Simulation summary

PBEsol run on intermetallic Pd3ZnIn2 [P4/mmm], (101)-oriented surface, 6.0-Å-thick slab finished: workfunction = 4.35 eV
PBEsol run on molybdenum carbide (Mo4C3) [R3m], (11-20)-oriented surface, 6.0-Å-thick slab finished: workfunction = 4.35 eV